Computed values

r2SCAN with HSE06 band edges gives interstitial nitrogen in Sr2VN3 [C2/c, No. 15] (growth conditions giving the lowest defect formation energy) (remark: further charges may be stable) a midgap formation energy of 2.01 eV.
DFT-r2SCAN gives the (110) surface of FeNiAl2 [P4/mmm] (ending in half a plane of FeNi over 2 Al) a mean in-plane tensile surface stress of 1.6 N/m.